First-principles data

Compound, Space group, Case, Method, Remark, r2SCAN dissociative adsorption energy of CH4 (adjacent fragments) [eV]
(4 0 -1) Ga2Ti7O6 surface, No. 12, -, r2SCAN, "on (40−1), C next to Ti, H to Ga and Ti", 0.04
AlSb, F-43m, (110) surface, r2SCAN, "on (110), nearest to Al and Sb", 0.56
Cs2NiO2, I4/mmm, (110) surface, r2SCAN, "on (110), C next to Ni, H to O", 0.61
(1 3 1) YNiGe2 surface, No. 63, -, r2SCAN, "on (131), next to Ni and Y", 0.56
(10-11) palmierite-type Sr3V2O8 surface, -, -, r2SCAN, "on (10−11), C next to Sr, H to O", 1.41
Nd3Au3Bi4, I-43d, (110) surface, r2SCAN, "on (110), C next to Nd, H to Au and Nd", 0.88
(1 1 0) B2 ZrCo surface, -, -, r2SCAN, "on (110), next to Co and Zr", -1.10
(0 0 1) SrTa2Ir2 surface, No. 139, -, r2SCAN, "on (001), next to Ir", -1.11